CuHg2AlS4 (I-42m) by PBEsol => elastic modulus C33 94.77 GPa, elastic modulus C44 29.91 GPa, Poisson's ratio νH in the Hill approximation 0.360, polycrystalline longitudinal elastic wave velocity vl 4.138 km/s, polycrystalline transverse sound velocity 1.935 km/s, elastic Debye temperature θD 233.6 K
Al₅CuRh₄ (P-6m2) by PBEsol => elastic modulus C33 310.7 GPa, elastic modulus C44 91.82 GPa, Poisson's ratio νH in the Hill approximation 0.298, polycrystalline longitudinal elastic wave velocity vl 6.084 km/s, polycrystalline transverse sound velocity 3.262 km/s, elastic Debye temperature θD 452.3 K
ZrInAl2 (P4/mmm) by HSE06 => elastic modulus C33 174.5 GPa, elastic modulus C44 49.27 GPa, Poisson's ratio νH in the Hill approximation 0.296, polycrystalline longitudinal elastic wave velocity vl 5.282 km/s, polycrystalline transverse sound velocity 2.845 km/s, elastic Debye temperature θD 355.8 K
La₃As₂Sb (P-3m1) by PBEsol => elastic modulus C33 99.28 GPa, elastic modulus C44 54.97 GPa, Poisson's ratio νH in the Hill approximation 0.263, polycrystalline longitudinal elastic wave velocity vl 4.275 km/s, polycrystalline transverse sound velocity 2.426 km/s, elastic Debye temperature θD 258.1 K
V₂LaSi₂C (P4/mmm) by PBEsol => elastic modulus C33 268.7 GPa, elastic modulus C44 116.4 GPa, orientationally averaged unscreened plasma frequency 3.045 eV, in-plane Drude plasma frequency 3.306 eV, intraband plasma energy for polarisation parallel to the c axis 2.440 eV, direction-averaged ρλ 17.71 10⁻¹⁶ Ω m²
Au₂AlCaBa (I-4m2) by PBEsol => elastic modulus C33 74.15 GPa, elastic modulus C44 14.71 GPa, orientationally averaged unscreened plasma frequency 3.652 eV, in-plane Drude plasma frequency 3.937 eV, intraband plasma energy for polarisation parallel to the c axis 3.003 eV, direction-averaged ρλ 17.74 10⁻¹⁶ Ω m²
SnAl₂CaO₆ (R3) by PBEsol => elastic modulus C33 252.2 GPa, elastic modulus C44 86.03 GPa, Poisson's ratio νH in the Hill approximation 0.260, polycrystalline longitudinal elastic wave velocity vl 7.707 km/s, polycrystalline transverse sound velocity 4.389 km/s, elastic Debye temperature θD 667.6 K
Cd4SbAsCl2 (I-4) by PBEsol => elastic modulus C33 50.29 GPa, elastic modulus C44 11.91 GPa, Poisson's ratio νH in the Hill approximation 0.403
AuRb₃I₂ (I4/mmm) by HISS+SOC => elastic modulus C33 23.71 GPa, elastic modulus C44 2.98 GPa, Poisson's ratio νH in the Hill approximation 0.281, polycrystalline longitudinal elastic wave velocity vl 2.045 km/s, polycrystalline transverse sound velocity 1.129 km/s, elastic Debye temperature θD 102.3 K
Al₂Cu₂Pd₂ZrHf (P-4m2) by PBEsol => elastic modulus C33 181.8 GPa, elastic modulus C44 56.26 GPa, Poisson's ratio νH in the Hill approximation 0.391, polycrystalline longitudinal elastic wave velocity vl 4.803 km/s, polycrystalline transverse sound velocity 2.035 km/s, elastic Debye temperature θD 275.1 K
ZnCuAs (P6₃mc) by PBEsol => elastic modulus C33 99.65 GPa, elastic modulus C44 17.27 GPa, Poisson's ratio νH in the Hill approximation 0.344, polycrystalline longitudinal elastic wave velocity vl 4.302 km/s, polycrystalline transverse sound velocity 2.099 km/s, elastic Debye temperature θD 270.6 K
Ga₂AgLiS₄ (I-42m) by PBEsol => elastic modulus C33 82.11 GPa, elastic modulus C44 26.05 GPa, Poisson's ratio νH in the Hill approximation 0.329, polycrystalline longitudinal elastic wave velocity vl 4.781 km/s, polycrystalline transverse sound velocity 2.412 km/s, elastic Debye temperature θD 295.8 K